According to r2SCAN, orthorhombic TaV₄Ni (space group Cmmm) (remark: doubtful: the cell and its end members may not have kept one structure) has an alloy formation enthalpy from the Cmmm parent compounds V₅Ni and Ta₅Ni of 15.24 meV per atom.